DFT results

| Formula | Symmetry | Method | Total magnetic moment per atom [μB/atom] |
|---|---|---|---|
| CaHf2O5 | Imm2 | r2SCANh | 0.0 |